First-principles data

When Bi_Ti in Ti3InN (space group R-3m, No. 166) (1 in 21) is calculated with MACE-MPA-0+D3(BJ) (machine-learned potential), the substitutional energy is 3.62 eV.
We ran r2SCAN on Ta3W4Cr (space group P4/mmm, No. 123) and found that its formation energy from the elements is -0.01 eV/atom.
When the (010) surface of Ag2SbS3 (space group Imm2) (11.8 Å film) is calculated with r2SCAN (remark: doubtful: the cell's symmetry or starting geometry may have kept it from a lower structure), the electronic density of states near the Fermi level (within about 0.2 eV) is 0.200 states/eV per atom.
We ran r2SCAN+SOC on an Y2ScTe2(101) slab (space group P4/mbm, No. 127) (12.4 Å film) (remark: doubtful: it includes the strain energy of another functional's geometry) and found that its specific surface energy is 0.86 J/m².
When Zn_Ga in PdGaAl (space group I4mm, No. 107) (1 in 9) is calculated with PBEsol, the substitutional energy is -0.17 eV.
We ran MACE-MPA-0 (machine-learned potential) on MnFe11Ir4 (space group Pm-3m, No. 221) and found that its formation energy from the elements is 0.01 eV/atom.
We ran MACE-MPA-0 (machine-learned potential) on La4Ir3RhAu2 (space group Cm, No. 8) and found that its V/N is 23.7 Å³ per atom.
We ran MS-PBEl on a Ba2MgBi2(100) slab (space group Cmc21, No. 36) (7.5 Å film) (remark: doubtful: it includes the strain energy of another functional's geometry) and found that its specific surface energy is 0.61 J/m².
When a CdSn5Se6(010) slab (space group C2/m, No. 12) (18.8 Å film) is calculated with r2SCAN, the specific surface energy is 0.30 J/m².
We ran LDA on a Ru2Ir(10-10) slab (space group P-3m1, No. 164) (7.0 Å film) and found that its specific surface energy is 3.65 J/m².
When a neutral O vacancy (site 1 of 3) in CdSnGeO5 (space group C2/c) (32-atom cell) is calculated with PBEsol+D3(BJ), the calculated maximum gap around the Fermi energy is 1.476 eV and the calculated energy separation between the highest filled and lowest empty states is 1.476 eV.
When neutral V_Rh (next to 1 Pd and 11 Rh) in Rh8Pd (space group I4/mmm, No. 139) (27-atom cell) is calculated with PBEsol, the electronic density of states near the Fermi level (within about 0.4 eV) is 1.468 states/eV per atom.
When WMoSSe3 (space group P2/m, No. 10) is calculated with MACE-MPA-0+D3(BJ) (machine-learned potential) (remark: without LO-TO splitting), the highest-frequency Γ mode without LO–TO splitting is 378 1/cm.
When Sc2FePt (space group Fm-3m, No. 225) is calculated with r2SCAN (remark: doubtful: a missing or small moment may come from starting with too little spin, or none), the electronic density of states near the Fermi level (within about 0.4 eV) is 0.407 states/eV per atom.
When neutral V_Co (site 1 of 3) in La2Co3NiSi4 (space group P-4m2, No. 115) (30-atom cell, from the pure elements) is calculated with SevenNet-l3i5 (machine-learned potential), the E_form is 1.41 eV.
We ran r2SCAN+D3(BJ) on Sn_Sb (site 1 of 3) in hexagonal Sb2Te (space group P-3m1, No. 164) (1 in 24) and found that its cell parameter a is 4.288 Å, its cell length c is 17.89 Å, its average nearest-neighbor distance at the 3-coordinate dopant site is 2.926 Å and its change in average atomic volume is -0.165 %.